- Mg3V2O8 (space group R-3m): HSE06 calculated band gap 5.13 eV; vs experiment: Mg3V2O8 (Cmce): optical gap = 3.85 eV (fundamental absorption boundary, optical absorption)
- Co4Al5Si (space group C2/m): PBEsol calculated band gap 0.00 eV
- ZnBeTe2 (space group Pmn2_1): r²SCAN calculated band gap 2.29 eV
- MnRhNiAl (space group F-43m), (110) surface, 8.3 Å film: vdW-DF-cx calculated band gap 0.00 eV
- Hf5S5Se3Te2 (space group Cm), two-dimensional crystal, 1L nanosheet: rVV10 calculated band gap 0.18 eV
- PdY2Ge(010) surface (space group Amm2), thickness t = 5.8 Å: HSE12 calculated band gap 0.00 eV
- BiMnCuSe3(010) surface (space group P2_1/m), thickness t = 5.9 Å: HISS (remark: not the ground state) calculated band gap 0.64 eV
- ZrAl2PbO6 (space group P-3m1): HSE06 calculated band gap 1.92 eV